Sr4CoAu (P4/mmm) / HSE06 / density of states within about 0.2 eV of the Fermi level 0.796 states/eV per atom / spin polarisation near the Fermi level -9.68 % / shear modulus (Hill average) 5.68 GPa / Young's modulus (Hill average) 15.59 GPa / elastic constant C11 28.18 GPa / elastic constant C12 24.03 GPa
Au<sub>7</sub>Ga (#225) / HSEsol / density of states within about 0.2 eV of the Fermi level 0.232 states/eV per atom
Ti2C (Pnnm), on the lattice of Sc2C / PBEsol / density of states within about 0.2 eV of the Fermi level 0.892 states/eV per atom / Drude plasma energy (mean over directions) 3.231 eV / resistivity times mean free path, ρλ (mean over directions) 12.83 10⁻¹⁶ Ω m²
Er<sub>2</sub>BiS<sub>2</sub> (#139) / MGGAC / density of states within about 0.2 eV of the Fermi level 2.177 states/eV per atom / spin polarisation near the Fermi level -91.37 % / largest spin moment on one atom 2.732 μB
MnFe7 (Fm-3m), on the lattice of MnNi7 / HSE03 / density of states within about 0.2 eV of the Fermi level 0.482 states/eV per atom / spin polarisation near the Fermi level -55.57 % / largest spin moment on one atom 3.669 μB
CaZr<sub>2</sub>Ni<sub>2</sub> (#139), on the lattice of CaZr2Ir2 / PBEsol / density of states within about 0.2 eV of the Fermi level 0.819 states/eV per atom
Os2O5 (C2/m) / HSE03 / density of states within about 0.2 eV of the Fermi level 0.193 states/eV per atom
Ti<sub>3</sub>MoAl<sub>2</sub> (#164) / r2SCAN / density of states within about 0.2 eV of the Fermi level 0.395 states/eV per atom / Drude plasma energy (mean over directions) 1.553 eV / Drude plasma energy (in the basal plane) 1.592 eV / Drude plasma energy (along c) 1.474 eV / resistivity times mean free path, ρλ (mean over directions) 44.06 10⁻¹⁶ Ω m² / resistivity times mean free path, ρλ (in the basal plane) 42.39 10⁻¹⁶ Ω m²
La<sub>2</sub>Pd<sub>2</sub>PBiO<sub>2</sub> (#99), at 10 GPa / HSE06 / density of states within about 0.2 eV of the Fermi level 0.314 states/eV per atom
ZrMgSi (#187) / HSE06 / density of states within about 0.2 eV of the Fermi level 0.209 states/eV per atom / mean Fermi velocity 5.301 10⁵ m/s / shear modulus (Hill average) 52.02 GPa / Young's modulus (Hill average) 132.8 GPa / elastic constant C11 185.3 GPa / elastic constant C12 86.77 GPa
W3Mo (Cmmm) / HSE06 / density of states within about 0.2 eV of the Fermi level 0.361 states/eV per atom
Hf<sub>2</sub>VAu (#123) / r2SCAN / density of states within about 0.2 eV of the Fermi level 1.057 states/eV per atom / mean Fermi velocity 3.404 10⁵ m/s
TiPd<sub>2</sub> (#71) / HSE06 / density of states within about 0.2 eV of the Fermi level 0.338 states/eV per atom / mean Fermi velocity 5.445 10⁵ m/s
ordered Mg<sub>3</sub>In<sub>0.5</sub>Al<sub>0.5</sub> (#123) / PBEsol (remark: doubtful: the k-mesh, or the interpolation on it, may be too coarse) / density of states within about 0.2 eV of the Fermi level 0.395 states/eV per atom
TiVN (#123) / SCAN+rVV10 / density of states within about 0.2 eV of the Fermi level 0.736 states/eV per atom / mean Fermi velocity 3.015 10⁵ m/s
MgAu3B (Pm-3m) / PBEsol / density of states within about 0.2 eV of the Fermi level 0.301 states/eV per atom / elastic constant C11 239.2 GPa / elastic constant C12 78.10 GPa / elastic constant C44 -4.38 GPa / Drude plasma energy (mean over directions) 6.119 eV / resistivity times mean free path, ρλ (mean over directions) 12.28 10⁻¹⁶ Ω m²